Calculated properties

- α-cristobalite SiO2(101) with 2.4 OSiMe3 and 2.4 OH per nm², surface Si atom (bonded to O and 2 C, and to O of the adsorbate; 1.4 Å below the adsorbate-free surface's top heavy atom) beside reacted acetylacetone (enol) (turned into C6H11O2 (with CH3 from the slab, on Si)), coverage 0.61 per nm²: r2SCAN on r2SCAN+rVV10 geometries (remark: one of several forms of this termination; other products may be lower) atoms-in-molecules (AIM) charge on Si in the ground state 3.00 e, Bader charge of Si with the core hole (hole charge included) 2.58 e
- adsorbate-free (111) surface of CoSi2 with Si/Co/Si as its top three atomic layers, surface Si atom (bonded to 3 Co and 2 Si, and to Cl of the adsorbate; level with the adsorbate-free surface's top heavy atom) beside reacted Cl2 (split into 2 × Cl (on Co and Si)), at a coverage of 0.91/nm²: r2SCAN on r2SCAN+rVV10 geometries (remark: other products may be lower) atoms-in-molecules (AIM) charge on Si in the ground state 0.94 e, Bader charge of Si with the core hole (hole charge included) 0.01 e
- cubic AlSb (F-43m), substitutional Si on the Al site at the (111) intrinsic stacking fault, charge state +1: r2SCAN (VASP) Bader charge on Si at the site closest to the fault plane 0.2 e, minimum Si–Sb separation for the site nearest the fault plane 2.629 Å, off-center displacement of Si at the site closest to the fault plane 0.00 Å, Bader charge on Si in the bulk-like region far from the fault 0.2 e, minimum Si–Sb distance far from the fault plane 2.630 Å, off-site shift Δr(Si) at a site remote from the fault 0.00 Å
- a-InGaZnO4 (6.9 OH/nm²), Si atom (bonded to 3 H and N; one of 2 alike) of intact adsorbed trisilylamine, at a coverage of 0.86/nm²: r2SCAN on r2SCAN+rVV10 geometries (remark: one small patch, and a learned potential made the glass; the surface is metastable, as it has a lower form; at best metastable, as a reacted form is lower) atoms-in-molecules (AIM) charge on Si in the ground state 2.72 e, Bader charge of Si with the core hole (hole charge included) 2.05 e, ΔN_Bader of the adsorbate (core-hole state minus ground state, overestimates charge transfer) 0.10, max–min spread in initial-state Si 2p3/2 chemical shifts among like atoms 0.17 eV
- unpassivated silicon (100) in the p(2×2) tilted-dimer structure, surface Si atom (bonded to 3 Si, and to Cl of the adsorbate; 0.4 Å below the adsorbate-free surface's top heavy atom; one of 4 alike) beside reacted GeCl4 (split into Cl2Ge (on Si) and 2 × Cl (on Si)), at a coverage of 0.85/nm²: r2SCAN on r2SCAN+rVV10 geometries (remark: other products may be lower) atoms-in-molecules (AIM) charge on Si in the ground state 0.24 e, Bader charge of Si with the core hole (hole charge included) -0.70 e, max–min spread in initial-state Si 2p3/2 chemical shifts among like atoms 0.16 eV
- beta-Si3N4 (P63/m), (C_N–C_Si) defect complex, net charge +1, on the nitrogen lattice site with 3 N–Si bonds of 1.73 Å: r2SCAN Si Bader charge (mean of 2 atoms, 3.5 Å from defect centre) 3.05 e, Bader partial charge q on one nitrogen atom lying 3.7 Å from the defect center -2.31 e, Bader partial charge q on one nitrogen atom lying 4.2 Å from the defect center -2.30 e
- 4H-SiC, (B_Si–B_Si) defect complex, 4H phase, q = 0, Si lattice site with 4 Si–C distances of 1.89–1.90 Å: r2SCAN Bader partial charge q on one silicon atom lying 3.2 Å from the defect center 2.73 e, Bader partial charge q on one silicon atom lying 3.4 Å from the defect center 2.73 e, Bader partial charge q on one carbon atom lying 3.5 Å from the defect center -2.24 e, Bader partial charge q on one silicon atom lying 3.8 Å from the defect center 2.70 e, Bader partial charge q on one silicon atom lying 3.9 Å from the defect center 2.72 e, Bader partial charge q on one carbon atom lying 3.9 Å from the defect center -2.71 e
- zinc-blende SiGe, (B_Ge–Va_Si) defect complex, ordered alloy, q = +1: r2SCAN Si Bader charge (mean of 3 atoms, 2.6 Å from defect centre) 0.76 e, Ge Bader charge (mean of 3 atoms, 3.2 Å from defect centre) -0.28 e, Si Bader charge (mean of 6 atoms, 4.1 Å from defect centre) 0.33 e, Ge Bader charge (mean of 3 atoms, 4.7 Å from defect centre) -0.34 e